formula	symmetry	system	functional	remark	result
α-cristobalite SiO2(101) with 4.9 Si-CH3 per nm²	-	C atom (in C2H6N; bonded to 3 H and N; 4.6 Å above the adsorbate-free surface's top heavy atom; one of 2 alike) of reacted Sn(NMe2)4 (split into C7H21N3Sn (with CH3 from the slab, with no bond to the surface) and C2H6N (on Si)), coverage 0.61 per nm²	r2SCAN on r2SCAN+rVV10 geometries	other products may be lower	Q$_{Bader}$ of C (ground state) 0.34 e; net Bader charge of the core-ionized carbon atom, core-hole charge included -0.76 e; number of electrons gained by the adsorbate on core-hole formation from Bader analysis, which overestimates the charge transfer 0.17; difference between the highest and lowest initial-state C 1s shifts of like atoms 0.10 eV
hexagonal GaN	-	Cd$_{\mathrm{Ga}}$, defects of charge -1 at 1 × 10²⁰ cm⁻³, no scattering by free electrons or holes	r2SCAN + T-matrix and Boltzmann transport	this method missed its lab check on dopants that give free carriers; the defect's scattering is probably a little low	mean phonon-defect scattering rate τ⁻¹ at 1 THz from the force-constant perturbation V$_K$ alone 0.044 ns⁻¹; mean phonon-defect scattering rate τ⁻¹ at 1.5 THz from the force-constant perturbation V$_K$ alone 0.24 ns⁻¹; mean phonon-defect scattering rate τ⁻¹ at 2 THz from the force-constant perturbation V$_K$ alone 0.87 ns⁻¹; mean phonon-defect scattering rate τ⁻¹ at 3 THz from the force-constant perturbation V$_K$ alone 11 ns⁻¹; mean phonon-defect scattering rate τ⁻¹ at 4 THz from the force-constant perturbation V$_K$ alone 86 ns⁻¹; mean phonon-defect scattering rate τ⁻¹ at 6 THz from the force-constant perturbation V$_K$ alone 36 ns⁻¹
the reaction CH3N(CH3)CHCN(CH3)CH3* + O* → CH3N(CH2)CHCN(CH3)CH3* + OH* on Co(0001)	-	-	rev-vdW-DF2	this method missed its lab check	activation barrier from reactants adsorbed at infinite separation 1.29 eV
amorphous InGaZnO4	-	O atom (bonded to 1 In, 1 Ga and 1 Zn; to 1 In, 1 Ga and 2 Zn without the defect; 3.15 Å from the defect) at interstitial H (charge -1; as a hydroxyl; nearest metals Zn at 2.4 Å, Zn at 2.4 Å, Zn at 2.4 Å, Zn at 2.9 Å and Zn at 3.0 Å)	r2SCAN meta-GGA	not checked against measurements; a learned potential made the glass; metals trap two of the electrons, and in HSE06 such forms are almost never as stable as charge +1; includes a lasting rearrangement of the glass; without the cell's charged background, about 0.2 eV higher per unit of positive charge; with the core hole its sign may differ	initial-state O 1s binding energy relative to the average for oxygen in the defect-free film -0.14 eV; initial-state O 1s core-level binding energy shift relative to the same atom in the defect-free structure -0.34 eV
H/Si(001)-(2×1) with rebonded SB-type steps	-	reaction SiHCl3(g) + H* → SiHCl2* + HCl(g) (exchange with a surface group; the two bonds swap partners) at a surface Si atom that is rebonded to a step, 4.73 nm² simulation cell	transition-state theory on ωB97M-V//r2SCAN+rVV10	not checked against measurements	log rate (base 10, s⁻¹ per free site) with the gas at 1 Torr as the initial state, at 400 °C -10.6; log rate (base 10, s⁻¹ per free site) with the gas at 1 Torr as the initial state, at 600 °C -7.6; log rate (base 10, s⁻¹ per free site) with the gas at 1 Torr as the initial state, at 800 °C -5.6; log rate (base 10, s⁻¹ per free site) with the gas at 1 Torr as the initial state, at 1000 °C -4.3; log10 of the rate coefficient in s⁻¹ for crossing the barrier out of the adsorbed state at 400 °C -2.5; log10 of the rate coefficient in s⁻¹ for crossing the barrier out of the adsorbed state at 600 °C 1.1
zinc-blende BP	F$\bar{4}$3m	Y$_{\mathrm{B}}$, neutral charge state, relaxed off-site Y configuration	PBEsol (partly with r2SCAN force constants) + T-matrix	not checked against measurements; from a small supercell, whose images affect the defect strongly	resonant frequency of phonon–defect scattering 2.2 THz
bare Mo(110)	-	reaction Mo(CO)6 → Mo(CO)5* + CO* at a full inhibitor layer of trimethoxy(propyl)silane (bound by Si(nPr)(OMe)3 → SiC5H13O2* + CH2O* + ½ H2; 2.0 per nm²), 1.54 nm² cell	optB88-vdW//r2SCAN+rVV10	not checked against measurements; from a constrained structure, not a true saddle; other bonds change too; the inhibitors move aside, over an unknown barrier; the top may be a constrained point on the way into the layer	transition-state level, with the zero of energy at the separated reactants 0.27 eV; inhibitor-induced shift in transition-state energy (inhibited minus uninhibited surface, each at its best site) 4.59 eV
surface decomposition of CH$_3$CH$_2$CH* to CH$_3$CH$_2$C* + H* on the Si termination of Mo$_3$Si(110)	-	-	r2SCAN+rVV10//rev-vdW-DF2	the same calculation in rev-vdW-DF2 missed its lab check	activation energy from the adsorbed reactant 0.48 eV
Hf$_{0.5}$Zr$_{0.5}$O$_2$:Si (Pca2₁, Si on 6.25% of cation sites)	-	film constrained in plane to the (111) net of the polar phase, biaxially strained by 0%, own lowest-energy orientation, alloy modeled by one Hf$_{15}$Zr$_{15}$Si$_2$O$_{64}$ SQS	r2SCAN+rVV10	-	effective coordination number of silicon 4.9; average bond length of Si 1.737 angstrom; effective coordination number of hafnium 6.4; average bond length of Hf 2.116 angstrom; effective coordination number of zirconium 6.5; average bond length of Zr 2.132 angstrom
polar orthorhombic (Pca21) Hf0.5Zr0.5O2 with Gd on 3.12% of the cation sites, Sc on 3.12% of the cation sites and compensating vacancies on 1.56% of the O sites	-	stress-free, one quasi-random Hf15Zr15GdScO63 cell, single domain, axis 1 the long one and 3 along the polarization as counted from fluorite	DFT (PBEsol)	not checked against measurements	piezoelectric strain coefficient d$_{33}$ -2.2 pm/V; piezoelectric strain coefficient d$_{31}$ -1.4 pm/V; piezoelectric strain coefficient d$_{32}$ -3.0 pm/V; piezoelectric strain coefficient d$_{15}$ -2.0 pm/V; piezoelectric strain coefficient d$_{24}$ 8.5 pm/V; effective d33,f of a film clamped by its substrate, along c -3.64 pm/V
S substituting for Ru at the Σ5 (310)[001] symmetric tilt grain boundary in CsCl-type RuAl	-	one solute atom per 0.84 nm²	RPBE	not checked against measurements	Rice-Wang change in work of separation per solute atom, solute at its most stable site on either fracture surface (negative if embrittling) -1.84 eV
the aqueous oxidation of the Si-H bond of SiF3-H by peracetic acid	-	3 further explicit waters, etchant at 1 mol/L, multistep oxidation	ωB97M-V/SMD//B3LYP-D4	this method missed its lab check	Gibbs free energy of association of the separated reactants into the reactant complex at 25 °C 28.7 kJ mol⁻¹; ΔG$_{TS1}$ referenced to the separate reactants (Si–O bond making and H transfer, T = 25 °C) 29.2 kJ mol⁻¹; Gibbs energy of the addition intermediate at 25 °C measured from the isolated reactants 20.3 kJ mol⁻¹; ΔG$_{PC}$ relative to isolated reactants (T = 25 °C) -436.8 kJ mol⁻¹
ionizing collision of an electron with a free As(O)H molecule producing AsH + O⁺ + 2e	-	-	r2SCAN-D4//ωB97X-D3(BJ)	not checked against measurements	thermochemical threshold at 0 K 18.25 eV
bixbyite In$_2$O$_3$	Ia$\bar{3}$	P$_{\mathrm{In}}$, C2 geometry, q = +2	r2SCAN meta-GGA	-	⟨d(P–O)⟩ over 4 O neighbors of the defect P 1.573 angstrom; net μ$_{spin}$ 0 μ_B
Si$_{44}$N$_{62}$H$_{26}$ supercell representing amorphous SiN:H with 20 at% H	-	reaction Si-N + H2 → Si-H + H-N of one molecule with one Si-N bond, local geometry of one bond selected for a low transition state: length 1.75 Å, Si–N–Si angles involving it 116° and 133°, 4 N nearest neighbours at the attacked Si, 3 Si at the leaving N	PBE0-D3(BJ) on r2SCAN+rVV10 geometries	not checked against measurements; the glass is a bond-switching model	ΔE(free molecule + empty glass → pre-reaction complex) -0.02 eV
Bi-substituted SiGe (F-43m, 3.12% Bi occupancy on the Si site, 7.3×10²⁰ cm⁻³)	-	ordered alloy phase, periodic dopants in the neutral charge state, undoped r2SCAN lattice vectors, spin-orbit effects omitted	LAK on r2SCAN geometries	the same calculation in HSE06 missed its lab check; the band is ill-defined at some k-points; the mass is rough, as the band is strongly mixed	electron conductivity effective mass 0.404 m₀; ω$_p$ (unscreened) 1.58 eV